## alpha-quartz SiO2 [P3221], Ga on Si's site next to interstitial H, charge +1, spin 1/2, about C1 symmetry, nucleus: O with 2 Si at 1.58 to 1.64 Å, 2.56 Å from the atom with the most spin
hybrid DFT (HSE06) results
remark: HSE06, which gave the structure, may spread the hole too far
net p-electron spin within the atom's projector augmented-wave sphere: 0.054 electrons

## theta-aluminium oxide, Al vacancy defect, charge 0, spin 3/2, on the Al site with 4 O at a mean 1.77 Å, about C2 symmetry, nucleus: O with 4 Al at 1.81 to 2.03 Å, 2.63 Å from the atom with the most spin, mean of 4 alike
hybrid DFT (HSE06) results
remark: the ground state is unsure
net p-electron spin within the atom's projector augmented-wave sphere: 0.025 electrons

## monoclinic hafnium dioxide [P2₁/c], O interstitial, charge -1, spin 1/2, about C1 symmetry, nucleus: O with 3 Hf at 2.04 to 2.14 Å, 2.51 Å from the atom with the most spin
hybrid DFT (HSE06) results
remark: this charge is never the stable one
net p-electron spin within the atom's projector augmented-wave sphere: 0.028 electrons

## β-trisilicon tetranitride [P6₃/m], substitutional Mg impurity at the Si site, charge 0, spin 1, about Cs symmetry, nucleus: N with 3 Si at 1.72 to 1.74 Å, 5.58 Å from the atom with the most spin, mean of 2 alike
hybrid DFT (HSE06) results
net p-electron spin within the atom's projector augmented-wave sphere: 0.023 electrons